DFT results

Ta3WMn2, (101) film, about 12 Å thick ({310} on the underlying cubic axes), with Fe for the outermost Mn by hybrid DFT (HSE06) => DOS within ~0.2 eV of E_F 0.410 states/eV per atom, electron spin polarization in an energy window around E_F 8.06 %, highest spin magnetic moment among all atomic sites 2.761 μ_B